At the r²SCAN+rVV10 shifted to the HSE06 gap level, CaNa$_2$GeCl$_6$ (space group R3, No. 146) shows a zero-frequency electronic refractive index of 1.81, an optical permittivity ε$_{opt}$ of 3.29, a n at 589 nm of 1.86, an optical anisotropy Δn in the long-wavelength limit of 0.005, a birefringence value (Δn) at λ = 589 nm of 0.005 and an Abbe number V$_d$ of 24.